With r2SCAN with HSE06 band edges, we obtain for Br_O in rutile SnO2 (growth conditions chosen to minimise the dopant's formation energy, chemical potentials of -1.25 eV (Br) and -2.81 eV (O) referenced to the elements) (remark: not converged with the cell's size; not checked against measurements) a formation energy with Fermi level at valence band top (charge +1) of 1.24 eV and a formation energy with Fermi level in mid gap of 2.67 eV.

Calculations on the gas-phase dissociation Si(CH2tBu)F3 → SiF3 + CH2tBu with B2GP-PLYP-D3(BJ)//ωB97X-D3(BJ) (remark: not checked against measurements) yield a bond dissociation energy at 0 K of 4.15 eV.

With r2SCAN+rVV10, we obtain for a CoAl(001)/BaTiO3(001)/CoAl(001) capacitor (P4mm film, Co-terminated electrodes) under short-circuit boundary conditions (16 cation planes thick, ending in TiO2 below and BaO above, CsCl-type CoAl strained to fit the film, abrupt single-domain model, polarized toward the top interface, at the interface that the polarization points away from) (remark: not checked against measurements) an areal density of contacts from the film's Ti to the electrode's Al of 6.4 per nm², a shortest length of contacts from the film's Ti to the electrode's Al of 3.26 Å and a mean length of contacts from the film's Ti to the electrode's Al of 3.26 Å.

With r2SCAN+rVV10, we obtain for the band of the twist of SiH2 bonded to two Si (one mode per cell) at the reacting site before the step H* + H* → H2(g) (with one atom from each of two neighbouring top atoms that aren't dimerised (SiH-H and GeH-H); each site atom also has an outer H) on H-capped (001) face of silicon with 2×1 periodicity (in-plane cell area of 2.4 nm²) a harmonic wavenumber of 605 cm-1 and a harmonic wavenumber with D in place of H of 428 cm-1.

Calculations on a Cl atom (in Cl4HOSi2; bonded to Si; one of 4 alike) of the adsorbed product of the step O-Si(SiCl3)Cl2* + H2O → O-Si(SiCl3)Cl(OH)* + HCl (earlier: Si2Cl6 binds at O-H and loses Cl as HCl; SiCl3 = trichlorosilyl) on amorphous InGaZnO4 bearing 6.9 OH groups per square nanometer (surface coverage 0.86 nm⁻²) with r2SCAN ΔSCF on r2SCAN+rVV10 geometries (remark: its lab check passed, but had no case like this; one small patch, and a learned potential made the glass; the surface is metastable, as it has a lower form; the product may have lower forms) yield a core-level Cl 2p3/2 binding energy (from the vacuum level of the adsorbate-free surface, calibrated to one measured line) of 205.15 eV.

With r2SCAN ΔSCF on r2SCAN+rVV10 geometries, we obtain for a C atom (bonded to H, O and 2 C) of intact adsorbed iPrOH on CoSi2(111) without adsorbates, its outer trilayer consisting of one Co plane between two Si planes (surface coverage 0.91 nm⁻²) (remark: its lab check passed, but had no case like this) a core-level C 1s binding energy (from the Fermi level, calibrated to one measured line) of 286.87 eV.

Calculations on the initial uptake of tricarbonyl(trimethylenemethane)ruthenium after the inhibitor acetylacetone (enol) (100 Pa; a full layer wherever it stays) on clean Ru(0001) surface versus an a-TiO2 surface with 4.1 OH groups per nm² (at 10 Pa precursor) with transition-state theory on r2SCAN+rVV10 (no better than guessing on published processes) (remark: this method missed its lab check on sticking probabilities; first steps on ideal surfaces, not a film's selectivity; one patch of a glass that a learned potential made; the limits are for a further step that takes 1 s or no time; this approach missed its lab check on selectivity; uptake on Ru(0001) is rough) yield a lower limit of log10 of the uptake rate on Ru(0001) over that on TiO2 (150 °C) of 5.5 and a upper limit of log10 of the uptake rate on Ru(0001) over that on TiO2 (150 °C) of 8.4.

Calculations on Si_Hf-F_i in monoclinic HfO2 (P2_1/c) (charge -1, atom: F with 1 Si at 1.54 Å, part of the defect) with HSE06 ΔSCF on r2SCAN geometries (remark: such values missed their lab check, which had only other elements) yield a core-level F 1s binding-energy shift (relative to F on O's site at charge +1) of -0.87 eV.

Calculations on the reaction N-H* + HfCp(OMe)3 → N-Hf(C5H5)(OMe)2* + MeOH (HfCp(OMe)3 = (cyclopentadienyl)trimethoxohafnium) at a full inhibitor layer of acetylacetone (enol) (bound by Hacac + NH2* → C5H7O2* + NH3; 3.4 per nm²), less one molecule per cell, on a-Si3N4 surface bearing 4.3 NH2 groups and 4.3 NH groups per nm² (surface cell area 1.16 nm², p = 10 Pa) with transition-state theory on optB88-vdW//r2SCAN+rVV10 (remark: not checked against measurements; its edge-sharing tetrahedra may be unusually reactive; one patch of a glass that a learned potential made; the slab has a lower form; with estimated vibrations) yield a log10 of the net rate per site in s⁻¹, ignoring competing reactions (150 °C) of -15.2, a log10 of the net rate per site in s⁻¹, ignoring competing reactions (250 °C) of -13.4 and a log10 of the net rate per site in s⁻¹, ignoring competing reactions (350 °C) of -12.2.

Calculations on a Si dangling bond (backed by three Si, a centre of the Pb family) near the interface of model 3 of the SiO2/Si(001) interface (depth in Si = 0.9 Å, relative to interface 1) with TASK (remark: one site in one model; one charge is only metastable; the same calculation in HSE06 failed its lab check) yield a transition level above valence band of Si (+1/0) of -0.31 eV.

Calculations on Zr5CdPb3 (P63/mcm) (r2SCAN structure) with r2SCAN + SOC + Boltzmann transport with a constant mean free path (remark: not checked against measurements) yield a transverse orbital magnetoresistance Δρ/ρ (averaged over three axes, with field times mean free path at 100 T nm) of 2.7 %, a transverse orbital magnetoresistance Δρ/ρ (averaged over three axes, with field times mean free path at 1000 T nm) of 76 %, a longitudinal orbital magnetoresistance Δρ/ρ (averaged over three axes, with field times mean free path at 100 T nm) of 1.5 % and a longitudinal orbital magnetoresistance Δρ/ρ (averaged over three axes, with field times mean free path at 1000 T nm) of 27 %.

Calculations on an O atom (in C8H10O2Ru; bonded to C, and to Ru of the surface; one of 2 alike) of the adsorbed product of the step Ru(dmbd)(CO)3 → Ru(dmbd)(CO)2* + CO* (dmbd = 2,3-dimethylbutadiene) on O-precovered Ru(0001) (0.25 ML, hcp sites, 2×2) (surface coverage 0.99 nm⁻²) with r2SCAN+rVV10 (remark: the product may have lower forms) yield a bond length O-C of 1.24 Å, a bond length O-Ru (to the surface) of 2.15 Å and a height above the adsorbate-free surface's top heavy atom of 0.9 Å.